DFT results

HfN (space group Fm-3m), C trapped at a vacancy of N, C next to 6 Hf / DFT (r2SCAN) / shortest carbon-hafnium distance 2.24 Å / C–vacancy distance (vacancy on the nearest ideal N site) 0.00 Å